First-principles data

tetragonal Cu₄PtAg₄ [I4/mmm, tetragonal] | MACE-MPA-0 (machine-learned potential) (remark: doubtful: the cell and its end members may not have kept one structure) | alloy formation enthalpy from the I4/mmm parent compounds Pt₅Ag₄ and Cu₅Ag₄: -36.84 meV atom⁻¹